Sn at the Rh/β-Si3N4 coincidence phase boundary, (111) plane of Rh against (0001) plane of β-Si3N4, solute coverage 1 atom per 1.56 nm², 25:3 coincidence cell, 30° rotation, Si3N4 strained 2% and 2% by RPBE (remark: not checked against measurements; an idealized interface, with no sites tried inside the Si3N4) => segregation energy from a substitutional site in bulk Rh (negative if bound) (most stable site) -0.56 eV
Mo segregated to the coincidence interface between Rh(111) and TiN(001), substituting on the most open Rh site, one solute atom per 1.00 nm², matched at 16:11 surface cells, rotated by 4.3°, TiN strained by 2.4% and -0.8% by DFT (r2SCAN) (remark: not checked against measurements; an idealized interface, with no sites tried inside the TiN) => segregation energy from a substitutional site in bulk Rh (negative if bound) -0.05 eV
Ge at the Σ3 (112)[1-10] symmetric tilt grain boundary in fcc Rh, one solute atom per 0.71 nm² by DFT (r2SCAN) (remark: this method missed its lab check) => segregation energy from a substitutional site in bulk Rh (negative if bound) (most stable site) -0.34 eV
Pd segregant at the Al-terminated Rh(111)/α-Al2O3(0001) coincidence interface, solute coverage 1 atom per 0.75 nm², 3:1 coincidence cell, 30° rotation, Al2O3 strained -2.2% and -2.2% by RPBE (remark: not checked against measurements; an idealized interface, with no sites tried inside the Al2O3; the cell's two interfaces act on each other across the thin layer) => segregation energy from a substitutional site in bulk Rh (negative if bound) (most stable site) -0.22 eV